Calculations on Ru₂Si (Pnma, orthorhombic) with PBE yield a mean density of states in a window of roughly ±0.4 eV centred on EF of 0.773 states/eV per atom.

Calculations on the Ta_{Nb}⁰ defect (site 2 of 2) in TiNb₂TaC₄ (P2/m, monoclinic) (supercell of 32 atoms) with r2SCAN yield a mean density of states in a window of roughly ±0.4 eV centred on EF of 0.320 states/eV per atom.

Calculations on the Cᵢ⁰ defect in cubic ReO₃ (supercell of 32 atoms) with PBEsol (remark: doubtful) yield a mean density of states in a window of roughly ±0.4 eV centred on EF of 0.272 states/eV per atom.

With r2SCAN+SOC, we obtain for ZrMo₂WTe₈ (Pm, monoclinic) a mean density of states in a window of roughly ±0.4 eV centred on EF of 0.460 states/eV per atom.

With r2SCAN, we obtain for bcc In a mean density of states in a window of roughly ±0.4 eV centred on EF of 0.437 states/eV per atom.

Calculations on the Ga_{Ge} defect (5-fold site) in CaBe₂Ge₂ (Cmme, orthorhombic) (substitution level 1/12) with PBE+D3(BJ) yield a mean density of states in a window of roughly ±0.4 eV centred on EF of 0.170 states/eV per atom.

Calculations on MoReS₂Te₂ (Imm2, orthorhombic) with AM05 yield a mean density of states in a window of roughly ±0.4 eV centred on EF of 0.434 states/eV per atom.

Calculations on the As_{Se} defect in TaNbSe₂Te₂ (P6̄m2, hexagonal) (substitution level 1/8) with PBE+D3(BJ) yield a mean density of states in a window of roughly ±0.4 eV centred on EF of 0.699 states/eV per atom.